Simulation summary

When the reaction Ta(CH3)3Cl2* → Ta(CH3)3Cl* + Cl* on N-terminated ε-TaN(10-11) is calculated with harmonic transition-state theory on optB88-vdW//rev-vdW-DF2 (remark: the same calculation in rev-vdW-DF2 missed its lab check on barriers; it probably has a faster way to split), the log10(k_f/s⁻¹) at 200 °C is 10.7, the log10(k_f/s⁻¹) at 300 °C is 11.1, the log10(k_f/s⁻¹) at 400 °C is 11.3, the 300 °C reverse rate constant per site at unit coverages, log10(k/s⁻¹) is -1.6 and the log10 of the reactive sticking probability at 300 °C is 0.0.
When the reaction Ru(dmbd)(CO)3* + O* → Ru(CH3C(CH)C(CH2)CH3)(CO)3* + OH* on Ru(0001) (dmbd: 2,3-dimethylbutadiene) is calculated with harmonic transition-state theory on rev-vdW-DF2 (remark: this method missed its lab check on barriers; a ligand is bound by another atom than usual), the 200 °C forward rate constant per site at unit coverages, log10(k/s⁻¹) is -5.6, the 300 °C forward rate constant per site at unit coverages, log10(k/s⁻¹) is -2.2 and the 400 °C forward rate constant per site at unit coverages, log10(k/s⁻¹) is 0.2.
When the reaction Mo(N(CH3)2)4* → Mo(N(CH3)2)3* + N(CH3)2* on Mo(110) is calculated with harmonic transition-state theory on r²SCAN+rVV10//rev-vdW-DF2 (remark: the same calculation in rev-vdW-DF2 missed its lab check on barriers), the log10(k_f/s⁻¹) at 200 °C is 12.4, the log10(k_f/s⁻¹) at 300 °C is 12.5, the log10(k_f/s⁻¹) at 400 °C is 12.5, the 300 °C reverse rate constant per site at unit coverages, log10(k/s⁻¹) is -2.5 and the log10 of the reactive sticking probability at 300 °C is 0.0.
When the reaction CH2NC(CH3)NC* → CHNC(CH3)NC* + H* on Co(0001) is calculated with harmonic transition-state theory on rev-vdW-DF2 (remark: this method missed its lab check on barriers), the log10(k_f/s⁻¹) at 200 °C is 10.2, the log10(k_f/s⁻¹) at 300 °C is 10.7, the log10(k_f/s⁻¹) at 400 °C is 11.1 and the 300 °C reverse rate constant per site at unit coverages, log10(k/s⁻¹) is 7.8.
When the reaction SiH2OC(CF3)(CHC(CF3)(O))* → hfac* + SiH2* on Rh(211) (hfac: hexafluoroacetylacetonate) is calculated with harmonic transition-state theory on r²SCAN+rVV10//rev-vdW-DF2 (remark: the same calculation in rev-vdW-DF2 missed its lab check on barriers; the slab's lower magnetic state isn't used; further bonds break past the saddle), the log10(k_f/s⁻¹) at 200 °C is 11.0, the log10(k_f/s⁻¹) at 300 °C is 11.2, the log10(k_f/s⁻¹) at 400 °C is 11.4 and the 300 °C reverse rate constant per site at unit coverages, log10(k/s⁻¹) is 8.2.
We ran harmonic transition-state theory on r²SCAN+rVV10//rev-vdW-DF2 on CH3NC(CH3)NCH2_ad → CH2NC(CH3)NCH2_ad + H_ad on δ-Ni2Si (100) (Ni-terminated, axes b < a < c) (remark: the same calculation in rev-vdW-DF2 missed its lab check on barriers) and found that its log10(k_f/s⁻¹) at 200 °C is 1.6, its log10(k_f/s⁻¹) at 300 °C is 3.4, its log10(k_f/s⁻¹) at 400 °C is 4.7, its 300 °C reverse rate constant per site at unit coverages, log10(k/s⁻¹) is 8.5 and its log10 of the reactive sticking probability at 300 °C is 0.0.
When the reaction of adsorbed Mo(NH2)F6 with adsorbed H to produce adsorbed Mo(NH2)F5 and HF on the Mo/N-terminated (001) surface of β-Mo2N is calculated with harmonic transition-state theory on optB88-vdW//rev-vdW-DF2 (remark: the same calculation in rev-vdW-DF2 missed its lab check on barriers; only an estimate, as no saddle converged), the 200 °C forward rate constant per site at unit coverages, log10(k/s⁻¹) is -6.9, the 300 °C forward rate constant per site at unit coverages, log10(k/s⁻¹) is -3.4, the 400 °C forward rate constant per site at unit coverages, log10(k/s⁻¹) is -1.0 and the 300 °C reverse rate constant per site at unit coverages, log10(k/s⁻¹) is 0.2.
When PF2(ads) → PF(ads) + F(ads) on the Ir(111) surface is calculated with harmonic transition-state theory on rev-vdW-DF2 (remark: this method missed its lab check on barriers), the log10(k_f/s⁻¹) at 200 °C is 2.7, the log10(k_f/s⁻¹) at 300 °C is 4.5, the log10(k_f/s⁻¹) at 400 °C is 5.8 and the 300 °C reverse rate constant per site at unit coverages, log10(k/s⁻¹) is 9.0.